Formula & System & Functional & Remark & C_Q(¹⁷O) [MHz] \\
\hline
a-InGaZnO$_4$ at a low density of 5.53 g/cm³ & O atom (bonded to 2 In and 2 Ga at 1.83 to 2.46 Å), defect-free, quenched sample 2 & HSE06 on r2SCAN geometries & such values missed their lab check; a learned potential made the glass & 3.68 \\